## ring-opening step cyclo[CCCH(O)CHCH]* -> CCHCHCH(C)O* on the Ir(211) surface
rev-vdW-DF2 results
remark: not checked against measurements
reaction energy (each species adsorbed separately): -0.65 eV

## surface reaction CH3CHC(C)O_ads → CH2CHC(C)O_ads + H_ads on single-crystal Mo(321)
optB88-vdW//rev-vdW-DF2 results
remark: not checked against measurements
reaction energy (each species adsorbed separately): -0.71 eV

## otherwise chlorine-terminated Si(001) 2x1 surface, reaction H* + H* → H2(g) (recombinative desorption) at the two atoms of one dimer (Ge-H and Ge-H), 2.36 nm² supercell
rev-vdW-DF2//r²SCAN+rVV10 results
remark: not checked against measurements
reaction energy (to the separated products): 1.18 eV
reaction energy (to the adsorbed products, before desorption): 1.07 eV
desorption energy of the gaseous product: 0.11 eV

## CH3NH2* → CH2NH2* + H* on the Mo/N-terminated β-Mo2N(001) surface
r²SCAN+rVV10//rev-vdW-DF2 results
remark: not checked against measurements; the program warned about an electronic state
reaction energy (each species adsorbed separately): -0.10 eV

## wurtzite-structure (B4) CoO(0001) with 5.7 bridging OH per nm², standing in for the native oxide of cobalt, reaction [C2H3O2]* + MoO2Cl2 → Cl* + [C2H3O2]MoO2Cl* at a full inhibitor layer of acetic acid (bound by AcOH + OH* → C2H3O2* + H2O; 5.7 per nm²), less one molecule per cell,, surface cell area 1.40 nm²
optB88-vdW//r²SCAN+rVV10 results
remark: not checked against measurements; this method nearly closes the oxide's gap
reaction energy (from the separated reactants to the adsorbed products): -0.74 eV

## CH3C(C)CHC(C)CH2* → CH3C(C)CH* + CH2CC* on Ru(10-15)
r²SCAN+rVV10//rev-vdW-DF2 results
remark: not checked against measurements
reaction energy (each species adsorbed separately): 0.21 eV

## amorphous HfO2 with 6.7×10¹⁴ OH/cm², reaction O-H* + Hf(MeCp)2Me2 → O-Hf(MeCp)2Me* + CH4 (Hf(MeCp)2Me2 = dimethylbis(methylcyclopentadienyl)hafnium), surface cell area 1.19 nm²
r²SCAN+rVV10 results
remark: not checked against measurements; one patch of a glass that a learned potential made
reaction energy (from the separated reactants to the adsorbed products): -2.70 eV
reaction energy (from the separated reactants to the separated products): -2.42 eV
reaction energy (from the separated reactants to the separated products, with the surface annealed): -2.57 eV
desorption energy of the gaseous product: 0.27 eV

## amorphous Al2O3 with 7.2×10¹⁴ OH/cm², reaction O-H* + MoF6 → O-MoF5* + HF at a full inhibitor layer of ethanol (bound by EtOH + OH* → C2H5O* + H2O; 5.4 per nm²), surface cell area 1.11 nm²
rev-vdW-DF2//r²SCAN+rVV10 results
remark: not checked against measurements; one patch of a glass that a learned potential made; the slab has a lower form
reaction energy (from the separated reactants to the separated products): -0.21 eV

## decomposition of adsorbed Al(C2H5)2 to adsorbed Al(C2H5) and adsorbed C2H5 on Al/Co-terminated CoAl(110)
r²SCAN+rVV10//rev-vdW-DF2 results
remark: this method puts whole depositions too far uphill; the slab's lower magnetic state isn't used
reaction energy (each species adsorbed separately): -0.52 eV

## C–H bond scission in CH* to give C* and H* on Rh(111) at a precoverage of 4.0 C/nm², supercell area of 1.01 nm²
optB88-vdW//rev-vdW-DF2 results
remark: not checked against measurements
reaction energy (each species adsorbed separately): 0.79 eV

## W(110) (clean surface), reaction Mo(C6H6)2 → Mo(C6H6)* + C6H6*, surface cell area 1.13 nm²
optB88-vdW//r²SCAN+rVV10 results
remark: not checked against measurements; a structure isn't fully relaxed
reaction energy (from the separated reactants to the adsorbed products): -4.71 eV

## amorphous SiO2 with 4.1×10¹⁴ OH/cm², reaction [C4H7O2]* + Hf(NMe2)4 → NMe2* + [C4H7O2]Hf(NMe2)3 (Hf(NMe2)4 = tetrakis(dimethylamido)hafnium) at a full inhibitor layer of butanoic acid (bound by nPrCOOH + OH* → C4H7O2* + H2O; 3.4 per nm²), surface cell area 1.45 nm²
r²SCAN+rVV10 results
remark: not checked against measurements; one patch of a glass that a learned potential made; the slab has a lower form
reaction energy (from the separated reactants to the adsorbed products): -1.78 eV

## CCC* → C2* + C* on Si-terminated tetragonal WSi2(112)
rev-vdW-DF2 results
remark: not checked against measurements; the surface itself rearranges
reaction energy (each species adsorbed separately): 0.92 eV

## *SiH3OCH(CH2N(CH3)2)(CH3) → *SiH2OCH(CH2N(CH3)2)(CH3) + *H on δ-Ni2Si(100) (Ni-term., b < a < c)
optB88-vdW//rev-vdW-DF2 results
remark: not checked against measurements
reaction energy (each species adsorbed separately): -0.02 eV

## reaction Ti(N(CH3)2)* → Ti* + N(CH3)2* on Si-terminated C54-TiSi2(111)
RPBE//rev-vdW-DF2 results
remark: this method puts whole depositions too far uphill
reaction energy (each species adsorbed separately): 0.80 eV

## amorphous TiO2 with 4.1×10¹⁴ OH/cm², reaction O-H* + MoO2Cl2 → O-MoO2Cl* + HCl at a full inhibitor layer of butylphosphonic acid (bound by BuPO3H2 + OH* → PC4H10O3* + H2O; 3.4 per nm²), surface cell area 1.46 nm²
optB88-vdW//r²SCAN+rVV10 results
remark: not checked against measurements; one patch of a glass that a learned potential made; the separated products may be too high
reaction energy (from the separated reactants to the separated products): 1.84 eV

## the reaction TaBr5* + AlH3* → AlH3Br* + TaBr4* on Al-terminated Al3Ta(110)
RPBE//rev-vdW-DF2 results
remark: this method puts whole depositions too far uphill
reaction energy (each species adsorbed separately): -1.05 eV

## formation of Ta(NH)* and HN(CH3)2* from Ta(HN(CH3)2)(NH)* on the N-terminated (10-11) facet of ε-phase TaN
optB88-vdW//rev-vdW-DF2 results
remark: this method puts whole depositions too far uphill
reaction energy (each species adsorbed separately): -0.26 eV

## amorphous Si3N4 with 4.3 NH2 and 4.3 NH per nm², reaction N-H* + HfCp2Cl2 → N-Hf(C5H5)2Cl* + HCl (HfCp2Cl2 = dichlorobis(cyclopentadienyl)hafnium) at a full inhibitor layer of acetic acid (bound by AcOH + NH2* → C2H3O2* + NH3; 4.3 per nm²), less one molecule per cell,, 1.16 nm² cell
optB88-vdW//r²SCAN+rVV10 results
remark: not checked against measurements; a spectator ligand has slipped on or left its metal; its edge-sharing tetrahedra may be unusually reactive; one patch of a glass that a learned potential made; the slab has a lower form
reaction energy (from the separated reactants to the adsorbed products): 1.47 eV

## amorphous Ta2O5 with 4.7×10¹⁴ OH/cm², reaction O-H* + HfCl4 → O-HfCl3* + HCl at a full inhibitor layer of bis(dimethylamino)dimethylsilane (bound by SiMe2(NMe2)2 + H* → SiC4H12N* + C2H7N; 3.1 per nm²), surface cell area 1.27 nm²
ωB97M-V//r²SCAN+rVV10 results
remark: not checked against measurements; one patch of a glass that a learned potential made; the separated products may be too high; the slab has a lower form
reaction energy (from the separated reactants to the separated products): 0.53 eV

## vicinal 4H-SiC(000-1) surface with bilayer steps and H termination, reaction H* + H* → H2(g) (recombinative desorption) at two neighbouring atoms of a step's edge (Si-H and Si-H), 2.62 nm² supercell
rev-vdW-DF2//r²SCAN+rVV10 results
remark: not checked against measurements
reaction energy (to the adsorbed products, before desorption): 3.01 eV

## the reaction Si3H8* + F* → SiH3SiH2SiH2* + HF* on Si-terminated NbSi2(10-12)
rev-vdW-DF2 results
remark: not checked against measurements
reaction energy (each species adsorbed separately): 0.72 eV

## surface reaction CCCHCCHO_ads → CCCHCCO_ads + H_ads on single-crystal Cu(111)
rev-vdW-DF2 results
remark: not checked against measurements
reaction energy (each species adsorbed separately): 0.55 eV

## the reaction HCO* → CH* + O* on Al/Ni-terminated NiAl(110)
RPBE//rev-vdW-DF2 results
remark: not checked against measurements
reaction energy (each species adsorbed separately): -0.80 eV